Within r2SCAN, RhCuAg (space group P4/nmm) is found to have a ΔHf of 0.07 eV/atom. CrZn₂ (space group C2/m) was studied in r2SCAN, where its ΔHf equals -0.01 eV/atom. Within r2SCAN, MnNiGa2 (space group P4/mmm) is found to have a ΔHf of -0.29 eV/atom. Within r²SCAN+rVV10, Cs₃CdI₅ (space group Pnma) is found to have a ΔHf of -1.45 eV/atom. Within r2SCAN, YNi₃Rh₂ (space group Cmmm) is found to have a ΔHf of -0.35 eV/atom. Within r²SCAN+rVV10, La5P4S (space group I4/mmm) is found to have a ΔHf of -1.98 eV/atom. La₆Rh₂N (space group P2₁/c) was studied in r2SCAN, where its ΔHf equals -0.74 eV/atom. Y₂Zn₅Ga₃ (space group P4̄m2) was studied in r2SCAN, where its ΔHf equals -0.45 eV/atom. FeBr₂Cl (space group Imm2) was studied in r²SCAN+U+rVV10, where its ΔHf equals -0.73 eV/atom. Within r²SCAN+rVV10, Ca₁₀Bi₄O₃ (space group I4/mmm) is found to have a ΔHf of -1.75 eV/atom. MgV4O10 (space group P-1) was studied in r²SCAN+U, where its ΔHf equals -2.44 eV/atom. CePd₂Al (space group Pnma) was studied in r2SCAN, where its ΔHf equals -0.87 eV/atom. Ti5Cu (space group P-62m) was studied in r2SCAN, where its ΔHf equals 0.07 eV/atom. C₂₆H₂₄Cl₂FeN₈O₁₀S₂ (space group P1̄) was studied in r²SCAN+rVV10, where its ΔHf equals -0.09 eV/atom. Within r²SCAN+rVV10, KTe₆ (space group C2/c) is found to have a ΔHf of -0.30 eV/atom. Within r2SCAN, ordered ZrGe₀.₂₅Si₀.₇₅ (space group Pm) is found to have a ΔHf of -0.95 eV/atom. Zr₃CTe₃ (space group P2₁/m) was studied in r2SCAN, where its ΔHf equals -1.02 eV/atom. Within r2SCAN, Mg₂RhAg₂ (space group Cmmm) is found to have a ΔHf of -0.24 eV/atom. La₃Au₄Al₄ (space group Immm) was studied in r2SCAN, where its ΔHf equals -0.81 eV/atom. Within r2SCAN, Cs₂TmTe₃O₁₂ (space group R3̄m) is found to have a ΔHf of -1.65 eV/atom. Y₃Mg₃Rh₂Cu (space group P6̄2m) was studied in r2SCAN, where its ΔHf equals -0.51 eV/atom. HfTa4Fe5 (space group P4/mmm) was studied in r2SCAN, where its ΔHf equals -0.06 eV/atom. Within r2SCAN, Y₂Pd₂Cu (space group C2/m) is found to have a ΔHf of -0.71 eV/atom. Fr₂OsO₂F₄ (space group C2/m) was studied in r2SCAN, where its ΔHf equals -2.22 eV/atom. Ta₂Ir₃B₅ (space group Imm2) was studied in r2SCAN, where its ΔHf equals -0.53 eV/atom. Rb₂BeHfSe₄ (space group Fddd) was studied in r²SCAN+rVV10, where its ΔHf equals -1.35 eV/atom. ZnMn₄F₁₀ (space group R3̄m) was studied in r²SCAN+U, where its ΔHf equals -2.83 eV/atom. Sr2RhPaO6 (space group Fm-3m) was studied in r2SCAN, where its ΔHf equals -2.87 eV/atom. Within r²SCAN+rVV10, LiPF (space group P3̄m1) is found to have a ΔHf of -2.04 eV/atom. Within r2SCAN, Ti₆CO₂N₃ (space group C2/m) is found to have a ΔHf of -2.08 eV/atom. Within r²SCAN+rVV10, Au2GaTa2Se4 (space group P3m1) is found to have a ΔHf of -0.57 eV/atom. Within r2SCAN, PtP₂ (platinum diphosphide) (space group Pnnm) is found to have a ΔHf of -0.75 eV/atom.